{"formula": "ordered Sn0.75Ge0.25Te", "sg": "P3m1, #156", "xc": "r2SCAN", "mean density of states in a window of roughly ±0.4 eV centred on E_F [states/eV per atom]": 0.115}
{"formula": "Cu8Ge", "sg": "I4/mmm, #139", "xc": "r2SCAN+D3(BJ)", "mean density of states in a window of roughly ±0.4 eV centred on E_F [states/eV per atom]": 0.280}
{"formula": "CaZnCdGaAl", "sg": "C2, #5", "xc": "r2SCAN", "mean density of states in a window of roughly ±0.4 eV centred on E_F [states/eV per atom]": 0.309, "maximum phonon frequency at Γ (simulation cell) [cm^-1]": 276.5, "energy of mixing ΔE_mix (reference states: CaZn2GaAl and CaCd2GaAl, both in space group Imm2) [meV atom⁻¹]": 17.11}
{"formula": "W2Ti2S7Se", "sg": "P3m1", "case": "-1.5% biaxial strain in the (0001) plane", "xc": "LDA", "mean density of states in a window of roughly ±0.4 eV centred on E_F [states/eV per atom]": 0.286}
{"formula": "Ti3WCo2", "sg": "P4/mmm, #123", "xc": "SCAN", "mean density of states in a window of roughly ±0.4 eV centred on E_F [states/eV per atom]": 0.887}
{"formula": "SrMg2In3Pd2", "sg": "Cm", "xc": "r2SCAN+D3(BJ)", "mean density of states in a window of roughly ±0.4 eV centred on E_F [states/eV per atom]": 0.411, "energy of mixing ΔE_mix (reference states: SrMg5Pd2 and SrIn5Pd2, both in space group Immm) [meV atom⁻¹]": -72.91}
{"formula": "Ti3Co2IrAl6", "sg": "Cmmm, #65", "xc": "WC", "mean density of states in a window of roughly ±0.4 eV centred on E_F [states/eV per atom]": 0.712}
{"formula": "ordered Ca3Mg0.5Cd1.5In", "sg": "I4mm, #107", "case": "lattice parameters set to Ca6MgCd3Al2 values", "xc": "SOGGA", "mean density of states in a window of roughly ±0.4 eV centred on E_F [states/eV per atom]": 0.576}
{"formula": "RuSn", "sg": "Pm-3m", "xc": "PBEsol", "remark": "doubtful", "mean density of states in a window of roughly ±0.4 eV centred on E_F [states/eV per atom]": 0.432}
{"formula": "ordered Ta0.75Nb0.25Cr2", "sg": "P-4m2, #115", "xc": "r2SCAN-L", "mean density of states in a window of roughly ±0.4 eV centred on E_F [states/eV per atom]": 1.059}
{"formula": "LaAl", "sg": "P21/m", "xc": "r2SCAN", "mean density of states in a window of roughly ±0.4 eV centred on E_F [states/eV per atom]": 1.008, "maximum phonon frequency at Γ (simulation cell) [cm^-1]": 320.0}
{"formula": "Sc4NbV3Si4", "sg": "I-42m, #121", "xc": "BEEF-vdW", "remark": "doubtful: the cell isn't fully relaxed", "mean density of states in a window of roughly ±0.4 eV centred on E_F [states/eV per atom]": 0.766, "spin polarization near the Fermi level [%]": 2.45, "highest spin magnetic moment among all atomic sites [μB]": 0.234}